Simulation summary

With r2SCAN, we obtain for Cs2SiH6 (Fm-3m) a mean energy to give off all its H2 of 0.74 eV per molecule and a mass that it can give off as H2 of 2.02 %. Calculations on LiAlH4 (Pnc2) with r2SCAN yield a mean energy to give off all its H2 of 0.49 eV per molecule and a mass that it can give off as H2 of 10.62 %. With r2SCANh, we obtain for MgBe2H6 (P21) a mean energy to give off all its H2 of 0.47 eV per molecule and a mass that it can give off as H2 of 12.50 %. Calculations on NaCoH4 (Cmcm) with r2SCAN (remark: the crystal is unstable) yield a mean energy to give off all its H2 of 0.24 eV per molecule. Calculations on TiNiH3 (Cmcm) with r2SCAN yield a mean energy to give off all its H2 of 0.64 eV per molecule and a mass that it can give off as H2 of 2.76 %. Calculations on Cs2Mg3H8 (C2/m) with r2SCAN yield a mean energy to give off all its H2 of 1.04 eV per molecule and a mass that it can give off as H2 of 2.33 %. Calculations on MgAlH5 (P21/c) with r2SCAN yield a mean energy to give off all its H2 of 0.42 eV per molecule and a mass that it can give off as H2 of 8.95 %. Calculations on cubic K2SiH6 with r2SCAN yield a mean energy to give off all its H2 of 0.66 eV per molecule and a mass that it can give off as H2 of 5.38 %. Calculations on Na2SiH6 (P-3m1) with r2SCAN yield a mean energy to give off all its H2 of 0.36 eV per molecule and a mass that it can give off as H2 of 7.55 %. With r2SCAN, we obtain for InBH4 (Cmcm) (remark: the crystal is unstable) a mean energy to give off all its H2 of -0.02 eV per molecule. With r2SCAN, we obtain for ScIrH3 (Cmcm) a mean energy to give off all its H2 of 0.68 eV per molecule and a mass that it can give off as H2 of 1.26 %. With r2SCANh, we obtain for Mg3Mo2H18 (P-3) a mean energy to give off all its H2 of 0.34 eV per molecule and a mass that it can give off as H2 of 6.41 %. With r2SCAN, we obtain for NaFeAlH6 (P312) a mean energy to give off all its H2 of 0.45 eV per molecule and a mass that it can give off as H2 of 5.41 %.